DFT results

DFT-LDA run on Al,Y-codoped polar orthorhombic (Pca2_1) Hf0.5Zr0.5O2 with Al on 3.12% and Y on 3.12% of the cation sites and compensating vacancies on 1.56% of the O sites, stress-free, one quasi-random Hf15Zr15AlYO63 cell (remark: not checked against measurements) finished: mean optical permittivity = 5.21
transition-state theory on PBE0-D3(BJ) run on gas-phase reaction BH2(OiPr) → BH2(OH) + propene (remark: not checked against measurements) finished: log10 of the high-pressure rate constant in s⁻¹ (200 °C) = -12.9, log10 of the high-pressure rate constant in s⁻¹ (300 °C) = -8.1, log10 of the high-pressure rate constant in s⁻¹ (400 °C) = -4.7